formula	system	theory	remark	electron work function [eV]	Δφ vs. the unmodified surface [eV]
initially bare Pt(111), after adsorbing 11.2 H per nm²	0.80 nm² cell	rev-vdW-DF2//r2SCAN+rVV10	r2SCAN+rVV10 missed its lab check on level shifts; r2SCAN+rVV10's magnetism here may be an artefact	5.43	-0.50